DFT results

fluorinated rutile SnO2(110), with 9.3 F per nm², ligand transfer F* + AlCl(CH3)2 → CH3* + AlFCl(CH3), which hands CH3 to a top Sn atom (originally bonded to 5 O and 1 F), 1.29 nm² cell / r2SCAN+rVV10 (remark: its electronic state is in doubt; other bonds change too; sensitive to the slab's thickness; the path was followed in a higher electronic state) / ZPE correction to the activation energy (from the start of the reaction path): 0.06 eV
atomic Co adsorbed on Si-terminated CoSi2(111) precovered with 8.1 O per nm², 1.12 nm² cell / rev-vdW-DF2 (remark: the surface itself rearranges; the layer rearranges into a lower form than its reference; the layer has a lower arrangement that the search missed; the search may have missed a lower arrangement of the layer; may include a further rebuilding of the surface) / total net Bader charge summed over the adsorbate atoms: -0.52 e / adsorption-induced work function change: -0.02 eV / highest harmonic vibrational frequency of the adsorbate: 271 cm^-1
glassy Ga₂O₃, one H2 molecule, guest stationary in the most stable position of one cell, its centre 2.35 Å from the nearest atom of the empty glass, nearest guest–host pair H–Ga at 2.37 Å / r2SCAN+rVV10 (remark: a learned potential made the glass; bonds of the glass change; for the intact gas, which may also react with the glass) / net charge of the molecule from Bader analysis: 0.00 e / molecular bond distance d_mol: 0.748 angstrom / largest atomic displacement u_max (glass atoms only): 0.27 angstrom / host strain energy: 0.05 eV
bare non-crystalline InGaZnO₄, C atom (bonded to 3 H and Zn, and to Zn of the surface) of intact adsorbed ZnMe2, θ = 0.86 nm⁻² / r2SCAN on r2SCAN+rVV10 geometries (remark: one small patch, and a learned potential made the glass; at best metastable, as a reacted form is lower) / atoms-in-molecules (AIM) charge on C in the ground state: -0.51 e / Bader atomic charge q(C) in the core-hole final state, hole charge counted: -1.26 e / increase in the adsorbate's Bader electron population with the core hole (an overestimate of the charge transfer): 0.28
amorphous Al2O3 on amorphous InGaZn4O7, mean line of the regular O atoms inside the amorphous InGaZn4O7 in a stack / PBEsol ΔSCF on HSE06 geometries (remark: one small model of the interface) / O 1s core-level binding energy referenced to the a-InGaZn₄O₇ VBM (calibrated against one experimental line): 529.07 eV
amorphous Si₂N₂O functionalized with NH₂ at 1.7/nm², OH at 3.4/nm² and NH at 3.4/nm², reaction N-H* + Hf(NMe2)4 → N-Hf(NMe2)3* + HNMe2 (Hf(NMe2)4 = tetrakis(dimethylamido)hafnium), 1.18 nm² periodic slab model / r2SCAN+rVV10 (remark: this method missed its lab check on barriers; its edge-sharing tetrahedra may be unusually reactive; one patch of a glass that a learned potential made; the saddle may be that of another motion; the slab has a lower form) / TS energy relative to separated reactants: -1.14 eV
Mo/o-Hf₀.₅Zr₀.₅O₂/Mo stack in short circuit ((001)-oriented Pca2_1 film, (110)-oriented metal), 8 cation planes thick, ordered alloy, bcc Mo strained to fit the film, abrupt single-domain model, polarization counted from cubic fluorite, with 1/2 N added for each outermost cation at its top interface, polarized toward the top interface, planes counted from the interface that the polarization points away from / r2SCAN+rVV10 (remark: not checked against measurements) / out-of-plane polar shift between the cation and anion sublattices at cation layer 2: 0.28 angstrom / out-of-plane polar shift between the cation and anion sublattices at cation layer 3: 0.29 angstrom / out-of-plane polar shift between the cation and anion sublattices at cation layer 4: 0.29 angstrom / out-of-plane polar shift between the cation and anion sublattices at cation layer 5: 0.30 angstrom / out-of-plane polar shift between the cation and anion sublattices at cation layer 6: 0.30 angstrom / out-of-plane polar shift between the cation and anion sublattices at cation layer 7: 0.31 angstrom
orthorhombic HfO₂ (space group Pca2₁, no. 29), Mo at the Hf position (Mo_Hf) / DD-RSH-CAM / Mo–O nearest-neighbour bond length for charge +2: 1.76 angstrom / magnitude of the Mo displacement from its lattice site for defect charge +2: 0.03 angstrom / Mo–O nearest-neighbour bond length for charge +1: 1.89 angstrom / magnitude of the Mo displacement from its lattice site for defect charge +1: 0.03 angstrom / Mo–O nearest-neighbour bond length for charge 0: 2.02 angstrom / magnitude of the Mo displacement from its lattice site for defect charge 0: 0.05 angstrom